DFT results

Q: What does r2SCAN+rVV10 give for S$_3$Sn$_2$ (P2$_1$/m, no. 11)?
A: The avg. interlayer spacing is 6.075 Å.

Task: estimate the DFT (r2SCAN) result for a zinc atom occupying a thallium lattice site in CrF$_6$FeTl$_2$ (I4/mmm, no. 139) (1 in 6).
Answer: total magnetic moment per cell 23 Bohr magnetons and largest atomic spin magnetic moment 3.701 Bohr magnetons

Q: What does hybrid DFT (HSE06) give for CNb$_6$P$_2$ (110) (C2/m, no. 12) (6.3 Å film) (remark: doubtful: it includes the strain energy of another functional's geometry)?
A: The specific surface energy is 2.8 J/m2.

Task: estimate the DFT (r2SCAN) result for the neutral nitrogen vacancy (site 3 of 3) in N$_5$Ta$_3$V$_2$ (P-6m2, no. 187) (40-atom cell).
Answer: average displacement of first-nearest-neighbor atoms away from the defect site 0.011 Å and maximum displacement of a host atom from its unrelaxed position 0.023 Å

Task: estimate the DFT-PBEsol result for a neutral Fe vacancy in Cr2FePt9 (P4/mmm) (48-atom cell, from the pure elements).
Answer: ΔE$_f$ 1.1 eV

Task: estimate the DFT (r2SCAN) result for Al$_3$Co$_2$Zn (110) (P4/mmm, no. 123) (8.1 Å film).
Answer: density of electronic states g(E) within roughly 0.2 eV on either side of the Fermi level 0.322 states/eV per atom, spin polarisation near the Fermi level 27.23 % and largest atomic spin magnetic moment 1.231 Bohr magnetons

Task: estimate the DFT (r2SCAN) result for Ag$_5$IrNi$_6$ (Immm, no. 71).
Answer: magnetic moment 0.4 μB/atom

Q: What does DFT-PBEsol give for neutral boron at an interstitial site in Be$_{17}$Ta$_2$ (R-3m, no. 166) (38-atom cell, Be-rich)?
A: The ΔE$_f$ is 1.7 eV.

Task: estimate the hybrid DFT (HSE06) result for C substituting for P (4-fold site) in RbKAuP (Amm2) (1 in 8).
Answer: calculated largest E$_g$ near the Fermi energy 0.937 eV, calculated ε(lowest unoccupied) − ε(highest occupied) 0.937 eV, total magnetic moment per cell 1 Bohr magnetons and largest atomic spin magnetic moment 0.371 Bohr magnetons

Q: What does r2SCAN+D3(BJ) give for a 2D sheet of S$_4$TaW (Pmmn, no. 59) (3 layers)?
A: The density of electronic states g(E) within roughly 0.2 eV on either side of the Fermi level is 0.359 states/eV per atom.

Task: estimate the HISS result for a neutral phosphorus-on-antimony antisite defect (site 3 of 4) in Ga$_4$InPSb$_4$ (R3m, no. 160) (30-atom cell).
Answer: density of electronic states g(E) within roughly 0.4 eV on either side of the Fermi level 0.029 states/eV per atom

Q: What does DFT (r2SCAN) give for GeHf$_3$Si$_2$Zr$_3$ (P-62m, no. 189)?
A: The formation energy per atom is -0.7 eV/atom.

Task: estimate the DFT (r2SCAN) result for a mercury atom occupying an aluminum lattice site (site 2 of 3) in Al$_4$Cu$_3$La$_2$Pt (C222, no. 21) (1 in 12).
Answer: density of electronic states g(E) within roughly 0.4 eV on either side of the Fermi level 0.600 states/eV per atom

Q: What does DFT (r2SCAN) give for the neutral gold vacancy in AuNi$_2$Sn$_2$ (P3m1, no. 156) (30-atom cell, from the pure elements)?
A: The ΔE$_f$ is 0.8 eV.

Task: estimate the DFT (r2SCAN) result for MnPRb (P4/nmm, no. 129).
Answer: formation energy per atom -0.5 eV/atom

Task: estimate the hybrid DFT (HSE06) result for the (010) surface of Ga2AlB2As5 (Cm) (3.7 Å film).
Answer: ionisation energy 5.9 eV

Q: What does hybrid DFT (HSE06) give for a chlorine atom occupying a tellurium lattice site (site 5 of 7) in Cd$_8$SeTe$_7$ (R3m, no. 160) (14.3% Cl) (remark: doubtful: the moment doesn't fit the electron count, so bands are partly filled on this k-mesh)?
A: The calculated ε(lowest unoccupied) − ε(highest occupied) is 0.000 eV, the total magnetic moment per cell is 0.778 Bohr magnetons and the largest atomic spin magnetic moment is 0.194 Bohr magnetons.

Task: estimate the HSE03 result for CrMn3Te8 (R-3m).
Answer: magnetic moment 1.0 μB/atom

Task: estimate the PET-OMat-S (machine-learned potential) result for Au$_{12}$Nb$_2$NiZn (I4/mmm, no. 139).
Answer: volume 17 Å³ per atom

Q: What does vdW-DF give for Fe5Co3PdNi (P4mm)?
A: The magnetic moment is 2.0 μB/atom.

Q: What does DFT-PBEsol give for Co$_3$Ni$_3$Pt (0001) (P6$_3$/m, no. 176) (10.2 Å film)?
A: The specific surface energy is 2.3 J/m2.

Task: estimate the r2SCAN+SOC result for Pt substituting for Pd in La2Pd2In (P4/mbm) (1 in 12).
Answer: substitutional energy -0.6 eV

Task: estimate the PET-MAD-S 1.6 (machine-learned potential) result for an arsenic atom occupying a sulfur lattice site (site 2 of 3) in Cd$_2$STe (P3m1, no. 156) (1 in 9).
Answer: substitutional energy 1.5 eV

Task: estimate the DFT (r2SCAN) result for Ga$_2$In$_3$P$_4$Sb (R3m, no. 160).
Answer: cell length a 4.131 Å, c 51.18 Å, calculated density 4.804 g/cc, average nearest-neighbor distance 2.481 Å and shortest interatomic distance 2.371 Å